Simulation summary

When the reaction O-WF5* + iPrOH → O-WF4(OiPr)* + HF (co-reactant's ligand exchange; following O-H* + WF6 → O-WF5* + HF; the grafted W is bonded to one O of the surface) on α-cristobalite SiO2(101) slab with 4.9 single Si–OH groups per square nanometer of surface (1.63 nm² cell) is calculated with transition-state theory on HSE06-D3(BJ)//r2SCAN+rVV10 with a ωB97M-V cluster correction (remark: r2SCAN+rVV10 missed its lab check on barriers), the log10(k/s⁻¹) from the adsorbed state at 300 °C is 3.1 and the log10(k/s⁻¹) from the adsorbed state at 400 °C is 4.4.